formula & space group & theory & enthalpy of formation [eV atom⁻¹] \\
\hline
Pb$_2$SeS & C2/m, #12 & r²SCAN & -0.7 \\